crystal & system & functional & result \\
\hline
gaseous AlOI & name: iodooxoaluminium & ωB97X-D3(BJ) & distance between the aluminum and oxygen atoms 1.592 Å; distance between the aluminum and iodine atoms 2.399 Å; iodine–aluminum–oxygen angle 180 deg \\
the gas-phase ligand exchange Pt(acac)2 + AlH3 → PtH(acac) + AlH2(acac) & acac: acetylacetonate & ωB97X-D3(BJ) & r_Al–O (new bond in product 2) 1.84 Å; Mayer bond order (MBO) of the newly formed Al–O bond in the second product 1.38; q$_{Hirshfeld}$(Al) in product 2 0.41 e \\
first transition state in the aqueous cleavage of the Al-O bond of Al(OH)2(H2O)-OSi(OH)3 (a cluster model of a silicate of Al) by H3PO4 & 3 further explicit waters, etchant at 1 mol/L, a path on which the metal first binds the new group; at this point: Al-O forms & B3LYP-D4/C-PCM & internuclear distance of the scissile Al–O bond to the leaving group 1.719 Å; abs(ν$_{imag}$) 52 cm-1; aluminum–oxygen separation along the forming bond 2.739 Å; entering group–reaction centre–leaving group angle 79 deg \\
third transition state of the Al-O bond rupture mechanism in the wet etching of Al$_2$O$_3$ by aqueous HF$_2$⁻ (cluster model AlF$_2$(H$_2$O)-OAl(OH)$_2$(H$_2$O)) & 3 further explicit waters, etchant at 1 mol/L, a path on which the metal first binds the new group; at this point: Al-O breaks & B3LYP-D4/C-PCM & internuclear distance of the scissile Al–O bond to the leaving group 2.925 Å; abs(ν$_{imag}$) 66 cm-1 \\
gas-phase reaction Al(CH3CH(CH3)O)(CH3)2 + Si(OCH3)(OSiH3)3 → Al(CH3O)(CH3)2 + Si(OSiH3)3(OCH(CH3)2) & second reactant: a molecular model of a methoxy group; surface modeled: silica & ωB97X-D3(BJ) & length of the newly formed Al–O bond in the first product 1.70 Å; MBO of the newly formed Al–O bond in product 1 1.14; Hirshfeld partial charge on the Al atom of the first product 0.62 e; r_Si–O (new bond in product 2) 1.62 Å; Mayer bond order (MBO) of the newly formed Si–O bond in the second product 1.22; q$_{Hirshfeld}$(Si) at the reaction site in the second product 0.60 e \\
second transition state (TS2) on the pathway in which HF$_2$⁻ attacks AlF$_2$(H$_2$O)-OAl(OH)$_2$(H$_2$O) (a cluster representing Al$_2$O$_3$) in water and breaks its Al–O bond & 3 further explicit waters, etchant at 1 mol/L, a path on which the metal first binds the new group; at this point: Al-F forms and H transfer & B3LYP-D4/C-PCM & internuclear distance of the scissile Al–O bond to the leaving group 1.906 Å; abs(ν$_{imag}$) 74 cm-1; aluminum–fluorine separation along the forming bond 2.845 Å; entering group–reaction centre–leaving group angle 84 deg \\
fourth transition state in the aqueous cleavage of the Al-O bond of Al(OH)2(H2O)-OSi(OH)3 (a cluster model of a silicate of Al) by HF2⁻ with NH4⁺ & 3 further explicit waters, etchant at 1 mol/L, its parts already together, a path on which the metal first binds the new group; at this point: Al-O breaks & B3LYP-D4/C-PCM & internuclear distance of the scissile Al–O bond to the leaving group 2.584 Å; abs(ν$_{imag}$) 68 cm-1 \\
the transition state of the gas-phase ligand exchange Rh(acac)(cod) + Al(CH3)3 → Rh(CH3)(cod) + Al(acac)(CH3)2 & singlet path, step 2 of 2; acac: acetylacetonate, cod: 1,5-cyclooctadiene & ωB97X-D3(BJ) & Al-O bond distance (bond that forms during the reaction) 1.88 Å; Mayer bond order of the new Al–O bond made by the reaction 0.79 \\